Calculated properties

a shorted capacitor of polar (Pca21) Hf0.5Zr0.5O2 (001) between Ti-ended TiN(111) electrodes, 8 cation planes thick, ordered alloy, rock-salt TiN strained to fit the film, abrupt single-domain model, polarization counted from cubic fluorite, with Al in place of the metal of the electrode's first plane at its top interface, polarized toward the top interface, at the interface that the polarization points toward / r2SCAN+rVV10 (remark: not checked against measurements; the film became distorted at an interface; the film reconstructed here) / surface density of contacts between the film's O and the electrode's Al 12.6 per nm² / shortest distance from a film oxygen atom to an electrode aluminum atom 1.76 Å / average O(film)–Al(electrode) bond length 1.89 Å / surface density of contacts between the film's Hf and the electrode's Al 8.8 per nm² / shortest distance from a film hafnium atom to an electrode aluminum atom 2.77 Å / average Hf(film)–Al(electrode) bond length 3.13 Å
RuAl(110)/Pca2_1-Hf₀.₅Zr₀.₅O₂(001)/RuAl(110) heterostructure under short-circuit boundary conditions, 8 cation planes thick, ordered alloy, CsCl-type RuAl strained to fit the film, abrupt single-domain model, polarization counted from cubic fluorite, with 1 O added for each outermost cation at its top interface, polarized toward the top interface, at the interface that the polarization points away from / r2SCAN+rVV10 (remark: not checked against measurements) / surface density of contacts between the film's O and the electrode's Al 7.6 per nm² / shortest distance from a film oxygen atom to an electrode aluminum atom 1.83 Å / average O(film)–Al(electrode) bond length 1.86 Å / surface density of contacts between the film's O and the electrode's Ru 11.4 per nm² / shortest distance from a film oxygen atom to an electrode ruthenium atom 2.14 Å / average O(film)–Ru(electrode) bond length 2.22 Å